Q: What does DFT-r2SCAN give for P₂WO₆ [C2/m, no. 12]?
A: The average first-shell bond length around the P site is 2.345 Å.

Q: What does DFT-PBEsol give for Ir7RhNi2 [P3m1] (+3% uniaxial strain along [0001])?
A: The atomic volume is 13.6 Å³ per atom.

Q: What does optPBE-vdW give for InGa2AlSb4 [C2]?
A: The optical reflectance for 589 nm light is 42.31 %, the refractive index at a wavelength of 589 nm is 3.649, the extinction coefficient at 589 nm is 1.921, the refractive index at a wavelength of 193 nm is 0.713 and the extinction coefficient at 193 nm is 2.034.

Q: What does DFT (LDA) give for Cs2NaScCl6 double perovskite [Fm-3m] (+2% biaxial strain in the (001) plane)?
A: The atomic volume is 27.2 Å³ per atom.